formula  method  remark  result
tantalum-titanium-zirconium glass (69 at.% Ta, 21 at.% Ti and 10 at.% Zr)  r²SCAN  a learned potential made the glass; some cells are partly ordered; this method failed its lab check  total thermal conductivity at 300 K 5.56 W/(m K); electronic thermal conductivity at 300 K 5.09 W/(m K); vibrational thermal conductivity at 300 K 0.47 W/(m K)
amorphous germanium-antimony-selenium (27 at.% Ge, 19 at.% Sb and 54 at.% Se)  r2SCAN with HSE06's shift  a learned potential made the glass; this method failed a lab check: Tauc gap, between like materials  theoretical Tauc gap 1.037 eV
amorphous Ti22.5Nb6Al4.6O66.9  r2SCAN+rVV10  a learned potential made the glass  Cahill-Pohl minimum thermal conductivity at 300 K 1.2 W/(m K); Cahill-Pohl minimum thermal conductivity at high temperature 1.4 W/(m K); longitudinal speed of sound 6.27 km/s; transverse speed of sound 3.29 km/s
iron-chromium-boron glass (70 at.% Fe, 15 at.% Cr and 15 at.% B)  r²SCAN  a learned potential made the glass; this method failed its lab check  vibrational thermal conductivity at 300 K 0.92 W/(m K)
amorphous Si24.1B14.8O42.8N18.3  r2SCAN+rVV10  a learned potential made the glass; the cells have voids  harmonic heat capacity (100 K) 0.243 J/(g K); harmonic heat capacity (150 K) 0.398 J/(g K); harmonic heat capacity (200 K) 0.536 J/(g K); harmonic heat capacity (250 K) 0.657 J/(g K); harmonic heat capacity (300 K) 0.762 J/(g K); harmonic heat capacity (400 K) 0.928 J/(g K)
amorphous Ge61Si39 oxide  r2SCAN+rVV10  a learned potential made the glass  density 3.150 g/cm³; Young's modulus 53.947 GPa; mean coordination of the cations 4.020; mean bond length 1.700 Å; formation energy -2.191 eV/atom
amorphous antimony-tellurium-sulfur (50 at.% Sb, 22 at.% Te and 28 at.% S)  r2SCAN+rVV10  a learned potential made the glass  density 5.188 g/cm³; Young's modulus 21.661 GPa; mean coordination 2.623; mean bond length 2.718 Å; formation energy -0.066 eV/atom
amorphous Hf21.3Sr18.1O60.6  r2SCAN+rVV10  a learned potential made the glass  harmonic heat capacity (100 K) 0.153 J/(g K); harmonic heat capacity (150 K) 0.215 J/(g K); harmonic heat capacity (200 K) 0.260 J/(g K); harmonic heat capacity (250 K) 0.292 J/(g K); harmonic heat capacity (300 K) 0.315 J/(g K); harmonic heat capacity (400 K) 0.344 J/(g K)